{"formula": "MgMnBr4", "sg": "P2/m", "xc": "HSE", "computed monolayer energy gap [eV]": 4.51}
{"formula": "FeHfCl6", "sg": "C2/c", "xc": "HSE", "computed monolayer energy gap [eV]": 3.63}